Simulation summary

## cubic SrF2 (Fm-3m), -0.8% biaxial strain in the (001) plane
PBEsol results
lowest optical phonon at the zone centre (negative if imaginary): 222.0 cm⁻¹
mean lattice thermal conductivity at 300 K: 9.760 W/(m K)
lattice thermal conductivity across the c axis at 300 K: 9.849 W/(m K)
lattice thermal conductivity along the c axis at 300 K: 9.583 W/(m K)
mean lattice thermal conductivity at 300 K with a single isotope of each element: 9.776 W/(m K)
measured: unstrained SrF2 (Fm-3m): thermal conductivity = 8 W/(m K) (single crystal); unstrained SrF2 (cubic, Fm-3m): thermal conductivity = 8.3 W/(m K) (single crystal, 300 K)